DFT results

the learned potential PET-OMat, at its own relaxed structure and not DFT's gives Ag5 Nd1 Pd2 (I4/mmm) a volume after relaxation with a machine learning potential of 18.62 A^3/atom, an E_f (MLIP energies, MLIP-relaxed geometries) of -0.306 eV atom⁻¹ and an energy relative to competing phases from a machine-learning potential at its own optimized geometries of 6 meV per atom.